Ta7Ge (Pm-3, cubic) by HSE06 → theoretical band gap 0.00 eV
ScInCr2O8 (P-3m1) by DSH → theoretical band gap 2.65 eV
In4PAsSb2 (Aem2, orthorhombic), 0.5 GPa by HSE06 → theoretical band gap 0.39 eV
Bi8PdZnRh2 (Pmmm, orthorhombic) by HSE06 → theoretical band gap 0.00 eV
ScNa2PSe2S2 (P2/m, monoclinic) by CAM-B3LYP → theoretical band gap 3.75 eV
Fe3SiTe2 (P63/mmc, hexagonal) by HSE06 → theoretical band gap 0.00 eV
Zn3BeSe2Te2 (Pmm2, orthorhombic) by HSE06 → theoretical band gap 2.41 eV
BiN9 (R-3, rhombohedral) by HSE06+D3 → theoretical band gap 3.76 eV